First-principles data

Compound; Case; Theory; Effective number of nearest neighbors of N; Average bond length lav of N [Å]
layered hexagonal (held flat) GaN with Be on 4.17% of the cation sites and Zr on 4.17% of the cation sites; stress-free, one quasi-random Ga44Be2Zr2N48 cell; r2SCAN+rVV10; 3.4; 1.927
AlN in the flat-layer P6_3/mmc-type hexagonal structure (planarity imposed), with Sr on 4.17% and Ti on 4.17% of cation sites; cell and ions relaxed to zero stress, single Al₄₄Sr₂Ti₂N₄₈ SQS cell; r2SCAN+rVV10; 4.4; 1.955